First-principles data

crystal & symmetry & system & theory & remark & result \\
\hline
BiFe$_4$V$_4$Sb$_3$ & P-43m & - & DFT (PBEsol) & - & volume per atom 15.9 Å3/atom \\
ordered Sb$_2$Se$_{1.5}$Te$_{1.5}$ & C2/m & (010) slab, 6.2 Å thin film & DFT (PBEsol) & - & mean distance to the closest neighbouring atom 2.692 Å; slab thickness d between the centres of the outermost atoms 4.322 Å; closest atom–atom distance 2.493 Å \\
TaNb2V3N6 & P31m & - & DFT (r2SCAN) & doubtful: it includes the strain energy of another functional's geometry & formation energy per atom -0.98 eV per atom \\
AlGaN2 & Pca21 & (100) surface, 5.5 Å film & DFT (PBE) & - & electron affinity (EA) 3.47 eV \\